GGA-PBEsol gives rutile WO2 (P42/mnm) (+1.6% biaxial strain in the (001) plane) a strain perpendicular to the (001) plane of -0.898 %.
GGA-PBEsol predicts that RuTiBa₂O₆ (P4/mmm, No. 123) ((001) plane strained biaxially by -2%) has a strain perpendicular to the (001) plane of 1.445 %.
r2SCAN meta-GGA gives TaGaCaSrO₆ (I-4, No. 82) ((001) plane strained biaxially by +2.4%) a strain perpendicular to the (001) plane of -1.776 %.
GGA-PBE gives VZr₂HfN₄ (P4mm, No. 99) ((001) plane strained biaxially by +1%) a strain perpendicular to the (001) plane of -0.401 %.